Within harmonic transition-state theory on r²SCAN+rVV10//rev-vdW-DF2, the bimolecular surface reaction of Zn(C2H5)2F and RuOF3 adsorbates to RuO(C2H5)F3 and Zn(C2H5)F adsorbates on the (0001) face of ruthenium (remark: the same calculation in rev-vdW-DF2 missed its lab check on barriers; further bonds break past the saddle) is found to have a log10 of the forward rate constant in s⁻¹ (200 °C, per site at unit coverages) of 3.8, a log10 of the forward rate constant in s⁻¹ (300 °C, per site at unit coverages) of 5.3, a log10 of the forward rate constant in s⁻¹ (400 °C, per site at unit coverages) of 6.4 and a log10 of the backward rate constant in s⁻¹ (300 °C, per site at unit coverages) of 4.2.